{"formula": "the reaction Ir(C2H4)2(Cp)* + O* → Ir(cyclo[CCHCHCHCH])(C2H4)2* + OH* on Ir(111) precovered with 5.0 O per nm²", "case": "1.61 nm² cell", "xc": "rev-vdW-DF2", "remark": "this method missed its lab check on clean surfaces' barriers; a lower path, on which other bonds change too, may exist; the clean surface was searched harder than the layer; the clean surface's cell may differ in width", "difference in gas-referenced transition-state energy between the covered and clean surfaces (covered − clean) [eV]": 0.26}